When Br4 Cs1 Fe1 (P4/mmm) (constrained to the RbFeBr4 lattice) is calculated with r2SCAN, the nearest-neighbor distance averaged over all atoms is 2.747 Å and the ⟨d_NN⟩ (Cs site, 8-fold coordination) is 3.954 Å. When As3 Ga4 (R-3m) is calculated with PBE, the calculated energy band gap is 0.0 eV. When Al1 Mo1 (Cmmm) is calculated with PBEsol, the transverse wave speed c_T in a polycrystalline solid is 3.510 km s⁻¹ and the Debye temperature from elastic wave velocities is 474.5 K. We ran HSE06@PBE on CuAu-ordered GaInP2 (P-4m2) (+2.4% biaxial strain in the (001) plane, other dimensions held) and found that its calculated smallest valence-to-conduction band gap at the same k-point is 1.448 eV. Measurements on unstrained Ga0.5In0.5P (alloy, F-43m) find a band gap of 1.9 eV (298 K, direct, random alloy (disordered Ga/In)). We ran optB88-vdW on S4 Se4 W3 Zr1 (P-6m2) (+2.4% (0001) biaxial strain, out-of-plane dimension fixed) and found that its density of states N(E) averaged over approximately E_F ± 0.4 eV is 0.175 states/eV per atom, its elastic strain energy is 14.43 meV/atom and its mean in-plane stress σ_∥ (positive = tensile) is 4.624 GPa. We ran LAK on Li1 O2 Ti1 (R3m) and found that its density of states N(E) averaged over approximately E_F ± 0.2 eV is 0.398 states/eV per atom and its Fermi-surface average of v_F is 3.809 10⁵ m/s. We ran r2SCAN on AgCu3Ni2Sn2 (Pmm2) (+1.5% uniaxial strain along [100]) and found that its unit cell dimension a is 4.071 Å, its lattice constant b is 4.041 Å, its c-axis lattice parameter is 6.971 Å, its density is 9.461 g/cm³, its nearest-neighbor distance averaged over all atoms is 2.628 Å and its minimum distance from Ag to its nearest neighbors is 2.723 Å. When Hf1 Ni2 Pt1 Si4 (Pm) is calculated with PBEsol, the density of states N(E) averaged over approximately E_F ± 0.2 eV is 0.405 states/eV per atom. When 21R-silicon carbide (R3m) is calculated with PBE (remark: doubtful: it includes the strain energy of another functional's geometry), the heat of formation is -0.2 eV per atom. Experimentally, SiC (cubic, beta, F-43m) has a formation enthalpy of -65.3 kJ/mol (298.15 K). When Ba2 Nb1 O6 Ru1 (P4/mmm) (7.5 GPa) is calculated with PBEsol+U, the maximum site-projected spin moment is 0.748 μB. When FePtNi2 (Pmma) (+3% biaxial strain in the (100) plane, other dimensions held) is calculated with LAK, the magnetic moment is 1.4 Bohr magnetons per atom. When SnSiO4 (C2/m) is calculated with PBE (remark: doubtful), the direction-averaged hole mass m_h (harmonic mean) is 2.794 m_0.